formula & symmetry & case & theory & remark & result \\
\hline
Lu$_6$AuCd & Pm$\bar{3}$, No. 200 & under 6 GPa & PBEsol & - & near-Fermi-level density of states (DOS, window half-width ≈ 0.2 eV) 1.152 states/eV per atom \\
GaAlS3 & Cc & -1.5% biaxial strain in the (001) plane & PBE & - & calculated minimum direct energy gap 2.357 eV \\
TiSn$_2$C$_3$ & P3m1, No. 156 & - & PBE & doubtful: it includes the strain energy of another functional's geometry & formation enthalpy 1.08 eV/atom \\
Ba1 Hf2 O6 Sr1 & Fm$\bar{3}$m & - & mBJ & doubtful: the cell's symmetry or starting geometry may have kept it from a lower structure & harmonic average of the effective mass of holes over crystal directions 1.481 m_0 \\
LiMn$_2$Te$_4$ & Fd$\bar{3}$m, No. 227 & - & SevenNet-0 (machine-learned potential) & - & C$_{11}$ 20.27 GPa; C$_{12}$ 26.48 GPa; C$_{44}$ 0.94 GPa \\
2H-SnS$_2$ & P$\bar{3}$m1, No. 164 & (0001) in-plane biaxial strain of -1.6% & r²SCAN+D3(BJ) & - & atomic volume 22.5 Å3/atom \\
InYAl2N4 & Pmm2 & - & PBE & - & m$_e$* 0.14 m_0 \\
WMo$_3$S$_8$ & Pm, No. 6 & - & rev-vdW-DF2 & - & near-Fermi-level density of states (DOS, window half-width ≈ 0.4 eV) 0.321 states/eV per atom \\